ScNb₂Al₄ (I4/mmm), (112) facet by DFT-PBEsol => work function φ 4.12 eV
Nb₂Te (P4/nmm), (001) facet by r²SCAN+rVV10 => work function φ 3.92 eV
YWN₂ (P6₃/mmc), (101̄1) facet by DFT-r2SCAN => work function φ 3.32 eV
La₂MgCo₂ (Cmmm), (010) facet by DFT-PBEsol => work function φ 3.26 eV
Pr₂MgSi₂ (P4/mbm), (310) facet by DFT-r2SCAN => work function φ 3.36 eV
MnCo₅Ga₆ (Immm), (100) facet by DFT-r2SCAN => work function φ 4.71 eV
TiTaSi (Fddd), (133) facet by DFT-r2SCAN => work function φ 4.16 eV
La2Pd2Al (C2/c), (110) surface by DFT-r2SCAN => work function φ 2.33 eV
SrCu₆Si₂ (P4/mmm), (001) facet by DFT-r2SCAN => work function φ 1.98 eV
Ta₂AlC MAX phase, (101̄0) facet by DFT-r2SCAN => work function φ 4.01 eV
BaAu₂In₂ (Pnma), (012) facet by DFT-r2SCAN => work function φ 3.18 eV
La5CuAg4 (P4/mmm), (105) surface by DFT-r2SCAN => work function φ 3.01 eV
Tl₂BiTe₃ (Immm), (010) facet by RPBE => work function φ 4.57 eV
Zr₆PtSn (Pm3̄), (111) facet by DFT-r2SCAN => work function φ 3.32 eV
MgCoGe2 (Cmcm), (112) surface, no spin by DFT-r2SCAN => work function φ 4.29 eV
MoCoP (Pnma), (112) facet by DFT-r2SCAN => work function φ 4.60 eV
ThFe₂Co₃ (Cmmm), (131) facet by DFT-r2SCAN => work function φ 3.65 eV
Mg2Ni3Si (R-3m), (21-31) surface, no spin by DFT-r2SCAN => work function φ 3.77 eV
Hf₄ON (P2₁/c), (211̄) facet by DFT-r2SCAN => work function φ 3.22 eV
HfTiAl (P3̄m1), (011̄2) facet by DFT-r2SCAN => work function φ 4.16 eV
Nb₅S₄ (I4/m), (110) facet by r²SCAN+rVV10 => work function φ 3.52 eV
FeCo₄Ga₃ (P4/mmm), (001) facet by DFT-r2SCAN => work function φ 4.46 eV
LiCu₂S₂ (P3̄m1), (101̄0) facet by DFT-r2SCAN => work function φ 4.60 eV
Pd₅AuTe (P4/mmm), (112) facet by DFT-r2SCAN => work function φ 5.00 eV